Computed values

Calculations on the reaction RuCpEt(CO)2 → Ru(C5H5)(CO)2* + Et* (RuCpEt(CO)2 = dicarbonyl(cyclopentadienyl)(ethyl)ruthenium) on bare C54 TiSi2(001) surface (A = 1.57 nm², P = 10 Pa) with transition-state theory on r²SCAN+rVV10 (remark: this method missed its lab check on sticking probabilities; a higher saddle may lie on the way; includes a rearrangement of the surface; other bonds change too; the adsorbed molecule has a nearly broken bond; the slab has a lower form; with estimated vibrations) yield a log10 of the net rate per site in s⁻¹, ignoring competing reactions (150 °C) of -3.6, a log10 of the net rate per site in s⁻¹, ignoring competing reactions (250 °C) of -0.5, a log10 of the net rate per site in s⁻¹, ignoring competing reactions (350 °C) of 1.6 and a log10 of the net rate per site in s⁻¹, ignoring competing reactions (450 °C) of 3.0.
Calculations on a defect pair of O-site F and O-site F in monoclinic HfO2 [P21/c] (charge -1, spin 1/2, on the O site with 3 Hf at a mean 2.08 Å and the O site with 3 Hf at a mean 2.08 Å, about C1 symmetry, nucleus: O with 4 Hf at 2.13 to 2.19 Å, 2.18 Å from the atom with the most spin) with HSE06 yield a principal ¹⁷O hyperfine value (smallest in size) of 0.32 MHz, a principal ¹⁷O hyperfine value (middle in size) of -0.35 MHz, a principal ¹⁷O hyperfine value (largest in size) of -18.3 MHz and a core-polarization part of the isotropic ¹⁷O hyperfine coupling of 3.73 MHz.
Calculations on the reaction CH3NC(CH3)NCH2(a) → CH2NC(CH3)NCH2(a) + H(a) on δ-Ni2Si(100), Ni termination, b < a < c axis convention with r²SCAN+rVV10//rev-vdW-DF2 (remark: not checked against measurements) yield a reaction energy (each species adsorbed separately) of 0.60 eV.
Calculations on gaseous GeF2Cl2 (name: dichlorodifluorogermane) with ωB97M-V//ωB97X-D3(BJ) yield a vertical ionization energy of 12.72 eV.
With PBEsol ΔSCF on r²SCAN+rVV10 geometries, we obtain for a surface Ru atom (bonded to 9 Ru, and to N of the adsorbate; 0.1 Å above the adsorbate-free surface's top heavy atom) beside reacted SiH2(NEt2)2 (split into C8H20N2Si (on Ru) and 2 × H (on Ru)) on bare Ru(0001) (coverage 0.63 per nm²) (remark: its lab check passed, but had no case like this; other products may be lower) a core-level Ru 3d5/2 binding energy (from the Fermi level, calibrated to one measured line) of 279.83 eV and a core-level Ru 3d5/2 binding-energy shift (relative to the substrate's own line) of -0.16 eV.
Calculations on the reaction Al(N(CH3)2)(CH3)* → Al(CH3)* + N(CH3)2* on Mo(110) with harmonic transition-state theory on rev-vdW-DF2 (remark: this method missed its lab check on barriers) yield a log10 of the forward rate constant in s⁻¹ (200 °C) of 9.4, a log10 of the forward rate constant in s⁻¹ (300 °C) of 10.0, a log10 of the forward rate constant in s⁻¹ (400 °C) of 10.3 and a log10 of the backward rate constant in s⁻¹ (300 °C, per site at unit coverages) of 7.6.
Calculations on the reaction H2S(g) → SH* + H* (dissociative adsorption) at the two atoms of one dimer (bare Si and bare Si) on unpassivated, adsorbate-free Si(001) surface, 2×1 (in-plane supercell area 2.36 nm²) with RPBE//r²SCAN+rVV10 (remark: r2SCAN+rVV10 missed its lab check on barriers) yield an activation barrier (from the adsorbed state) of 0.18 eV, a transition-state energy (relative to the separated reactants) of -0.32 eV and a reverse barrier of 1.70 eV.
With r²SCAN+rVV10, we obtain for Ti(OiPr)4 adsorbed on 4H-SiC(0001), with one OH on each top Si atom (molecular adsorption, coverage 0.56 nm⁻²) (remark: an idealized termination) a net Bader charge on the adsorbate of 0.06 e and a vacuum level shift on adsorption of -0.80 eV.
Calculations on the aqueous cleavage of the Si-Si bond of SiH3-SiH3 (a cluster model of silicon) by F⁻ with NH4⁺ (explicit solvation by 3 extra waters, 1 molar etchant in preassociated form, associative channel) with r²SCAN-D4/SMD//B3LYP-D4 (remark: this method missed its lab check) yield a Gibbs energy of the product complex relative to the separated reactants (25 °C) of -28.9 kJ/mol.
With HSE06, we obtain for a defect pair of Zn-site Li and an In monovacancy in ZnGaInO4 [P2/m] (cation-ordered structure, In site coordinated by 6 O, average distance 2.19 Å, total magnetic moment 1 μB for q = -1 and 2 μB for q = -2, metastable configuration for q = -1) (remark: may be a broken-symmetry spin state; one charge is never the lowest (negative U); such energies were too low in their lab check) a vertical emission energy if radiative (electron capture at charge -1) of 0.91 eV and a vertical photoionization energy (hole release from charge -1) of 2.11 eV.
With transition-state theory on HSE06-D3(BJ)//r²SCAN+rVV10, we obtain for the reaction O-H* + MoF6 → O-MoF5* + HF at a full inhibitor layer of butylphosphonic acid (bound by BuPO3H2 + OH* → PC4H10O3* + H2O; 5.4 per nm²), less one molecule per cell, on amorphous Al2O3 with 7.2 OH per nm² (1.11 nm² cell, gas at 10 Pa) (remark: not checked against measurements; one patch of a glass that a learned potential made; the reference layer relaxed to a lower form; the slab has a lower form; with estimated vibrations) a log10 of the net rate per site in s⁻¹, ignoring competing reactions (250 °C) of -5.8, a log10 of the net rate per site in s⁻¹, ignoring competing reactions (400 °C) of -4.9 and a log10 of the net rate per site in s⁻¹, ignoring competing reactions (550 °C) of -4.3.
Calculations on Ga-site Be in wurtzite GaN [P63mc] (net charge -1 e) with GGA-PBEsol yield a distance from Be to N (the nearest N) of 1.82 Å, a stretching force constant between Be and N (the nearest N) of 1.9 eV/Å², a distance from Be to N (the 2nd to 4th nearest N) of 1.83 Å and a stretching force constant between Be and N (the 2nd to 4th nearest N) of 1.7 eV/Å².